DFT results

formula  symmetry  method  atomic volume [Å³ per atom]
ZrMo3Se2Te6  No. 156  r2SCAN+rVV10  25.7